Simulation summary

Calculations on Ni3OsP2 [No. 115] with r2SCAN meta-GGA yield a calculated density of 9.56 g/cm³, an E_hull (compound itself excluded from the hull) of 16 meV/atom, an E_coh per atom of 5.26 eV atom⁻¹ and an electronic density of states at the Fermi level N(EF) of 0.42 per eV per atom.
With r2SCAN+rVV10, we obtain for Ba2Sb [I4/mmm] a calculated density of 5.15 g/cm³, an E_hull (compound itself excluded from the hull) of 22 meV/atom, an E_coh per atom of 3.52 eV atom⁻¹ and an electronic density of states at the Fermi level N(EF) of 0.45 per eV per atom. Experimentally, it has a density of 5.23 g/cm³ (La2Sb type, X-ray diffraction).
With r2SCAN meta-GGA, we obtain for Na3TaI2F6 [No. 147] a calculated density of 3.97 g/cm³, an E_hull (compound itself excluded from the hull) of 24 meV/atom and an E_coh per atom of 4.37 eV atom⁻¹.
With r2SCAN meta-GGA, we obtain for Fe2BeSi [No. 225] (NSP calculation) a calculated density of 6.50 g/cm³, an E_coh per atom of 4.58 eV atom⁻¹ and an electronic density of states at the Fermi level N(EF) of 1.061 per eV per atom.
Calculations on Zr2Ir3Ga [No. 194] with r2SCAN meta-GGA yield a calculated density of 13.82 g/cm³, an E_hull (compound itself excluded from the hull) of 46 meV/atom, an E_coh per atom of 6.79 eV atom⁻¹ and an electronic density of states at the Fermi level N(EF) of 0.67 per eV per atom.
Calculations on ScAg2Al [No. 225] with r2SCAN+rVV10 yield a calculated density of 6.85 g/cm³, an E_hull (compound itself excluded from the hull) of -9 meV/atom, an E_coh per atom of 3.90 eV atom⁻¹ and an electronic density of states at the Fermi level N(EF) of 0.37 per eV per atom.
Calculations on Na3TaTe4 [No. 217] with r2SCAN+rVV10 yield a calculated density of 5.00 g/cm³ and an E_coh per atom of 3.46 eV atom⁻¹.
With r2SCAN meta-GGA, we obtain for CeRuGe [P4/nmm] a calculated density of 8.25 g/cm³, an E_hull (compound itself excluded from the hull) of 13 meV/atom, an E_coh per atom of 5.44 eV atom⁻¹ and an electronic density of states at the Fermi level N(EF) of 1.12 per eV per atom.
With r2SCAN+rVV10, we obtain for ThSi2-type ytterbium disilicide a calculated density of 6.85 g/cm³, an E_hull (compound itself excluded from the hull) of -26 meV/atom, an E_coh per atom of 4.55 eV atom⁻¹ and an electronic density of states at the Fermi level N(EF) of 0.39 per eV per atom. In experiments on YbSi2 (phase not stated), the density is 7.54 g/cm³ (X-ray density).
With r2SCAN+rVV10, we obtain for Ra3ScPo2S3 [No. 193] a calculated density of 6.80 g/cm³, an E_hull (compound itself excluded from the hull) of 21 meV/atom and an E_coh per atom of 4.57 eV atom⁻¹.
With r2SCAN meta-GGA, we obtain for ScMo3 [Pm-3n] a calculated density of 8.25 g/cm³, an E_hull (compound itself excluded from the hull) of 213 meV/atom, an E_coh per atom of 5.02 eV atom⁻¹ and an electronic density of states at the Fermi level N(EF) of 0.43 per eV per atom.
Calculations on cubic Laves phase LaOs2 with r2SCAN meta-GGA yield a calculated density of 14.98 g/cm³, an E_coh per atom of 6.75 eV atom⁻¹ and an electronic density of states at the Fermi level N(EF) of 1.07 per eV per atom.
With r2SCAN meta-GGA, we obtain for YScAl2O6 [P21/m] a calculated density of 4.82 g/cm³, an E_hull (compound itself excluded from the hull) of 40 meV/atom and an E_coh per atom of 6.82 eV atom⁻¹.
With r2SCAN meta-GGA, we obtain for K2PdO2 [No. 71] a calculated density of 4.48 g/cm³, an E_hull (compound itself excluded from the hull) of -75 meV/atom and an E_coh per atom of 3.48 eV atom⁻¹. In the lab, it shows a density of 4.44 g/cm³ (X-ray density, X-ray diffraction).
Calculations on NdIr2P2 [No. 129] with r2SCAN meta-GGA yield a calculated density of 11.83 g/cm³ and an electronic density of states at the Fermi level N(EF) of 0.30 per eV per atom.
With r2SCAN meta-GGA, we obtain for Au2Sb [P-3m1] a calculated density of 12.95 g/cm³, an E_hull (compound itself excluded from the hull) of 47 meV/atom, an E_coh per atom of 3.11 eV atom⁻¹ and an electronic density of states at the Fermi level N(EF) of 0.39 per eV per atom.
With r2SCAN meta-GGA, we obtain for Ti5(CN2)N4 [No. 166] a calculated density of 4.80 g/cm³, an E_coh per atom of 6.48 eV atom⁻¹ and an electronic density of states at the Fermi level N(EF) of 0.42 per eV per atom.
Calculations on half-Heusler MnIrSb with r2SCAN meta-GGA yield a calculated density of 10.72 g/cm³, an E_hull (compound itself excluded from the hull) of 28 meV/atom, an E_coh per atom of 4.69 eV atom⁻¹ and an electronic density of states at the Fermi level N(EF) of 0.52 per eV per atom.
With r2SCAN meta-GGA, we obtain for La2ZrS5 [No. 62] a calculated density of 4.95 g/cm³, an E_hull (compound itself excluded from the hull) of -52 meV/atom and an E_coh per atom of 5.84 eV atom⁻¹. As measured, La2ZrS5 (Pnma) has a density of 5.05 g/cm³.
With r2SCAN+rVV10, we obtain for V8C7 [No. 225] a calculated density of 5.84 g/cm³, an E_hull (compound itself excluded from the hull) of 81 meV/atom, an E_coh per atom of 6.82 eV atom⁻¹ and an electronic density of states at the Fermi level N(EF) of 0.51 per eV per atom. When V8C7 (cubic, P4332) is measured, the density is 5480 kg/m³, or 5.48 g/cm³.
Calculations on ZrP2 [Pnma] with r2SCAN+rVV10 yield a calculated density of 5.07 g/cm³, an E_hull (compound itself excluded from the hull) of -65 meV/atom, an E_coh per atom of 5.47 eV atom⁻¹ and an electronic density of states at the Fermi level N(EF) of 0.13 per eV per atom. Experimentally, ZrP2 (Pnma) has a density of 5.098 g/cm³ (X-ray).
Calculations on Li2Ac3Rh7 [No. 166] with r2SCAN meta-GGA yield a calculated density of 10.51 g/cm³, an E_coh per atom of 4.79 eV atom⁻¹ and an electronic density of states at the Fermi level N(EF) of 0.70 per eV per atom.
With r2SCAN meta-GGA, we obtain for Mg2Ni5CuB [No. 123] a calculated density of 6.78 g/cm³, an E_hull (compound itself excluded from the hull) of 15 meV/atom, an E_coh per atom of 4.30 eV atom⁻¹ and an electronic density of states at the Fermi level N(EF) of 0.14 per eV per atom.
Calculations on thallium antimony ditelluride [No. 166] with r2SCAN+rVV10 yield a calculated density of 7.25 g/cm³, an E_hull (compound itself excluded from the hull) of -24 meV/atom and an E_coh per atom of 2.78 eV atom⁻¹. As measured, it has a density of 7.26 g/cm³.
Calculations on Sr3B2N4 [No. 221] with r2SCAN meta-GGA yield a calculated density of 3.81 g/cm³, an E_hull (compound itself excluded from the hull) of 7 meV/atom and an E_coh per atom of 5.38 eV atom⁻¹. Experimentally, Sr3B2N4 (α, cubic, Im-3m) has a density of 3.8 g/cm³ (calculated from X-ray cell).
With r2SCAN+rVV10, we obtain for BeGa2Br4 [P212121] a calculated density of 4.11 g/cm³ and an E_coh per atom of 3.04 eV atom⁻¹.
With r2SCAN+rVV10, we obtain for HfTiSe [No. 129] a calculated density of 8.77 g/cm³, an E_hull (compound itself excluded from the hull) of 52 meV/atom, an E_coh per atom of 5.68 eV atom⁻¹ and an electronic density of states at the Fermi level N(EF) of 0.42 per eV per atom.
With r2SCAN meta-GGA, we obtain for TbBi2O4Cl [P4/mmm] a calculated density of 8.34 g/cm³ and an E_hull (compound itself excluded from the hull) of -80 meV/atom.
Calculations on Zr3AlN [No. 63] with r2SCAN meta-GGA yield a calculated density of 5.97 g/cm³, an E_hull (compound itself excluded from the hull) of -44 meV/atom, an E_coh per atom of 6.19 eV atom⁻¹ and an electronic density of states at the Fermi level N(EF) of 0.51 per eV per atom.
With r2SCAN meta-GGA, we obtain for Ti4As5 [No. 164] a calculated density of 5.66 g/cm³, an E_hull (compound itself excluded from the hull) of 56 meV/atom, an E_coh per atom of 4.56 eV atom⁻¹ and an electronic density of states at the Fermi level N(EF) of 0.44 per eV per atom.
With r2SCAN+rVV10, we obtain for ThN2H2 [No. 62] a calculated density of 7.67 g/cm³, an E_hull (compound itself excluded from the hull) of -22 meV/atom and an E_coh per atom of 5.22 eV atom⁻¹. As measured, ThN2H2 (R-3m) has a density of 7.01 g/cm³ (powder, X-ray density).
Calculations on ThCo [No. 63] with DFT (PBE) yield a calculated density of 11.67 g/cm³, an E_hull (compound itself excluded from the hull) of -104 meV/atom, an E_coh per atom of 6.00 eV atom⁻¹ and an electronic density of states at the Fermi level N(EF) of 0.70 per eV per atom.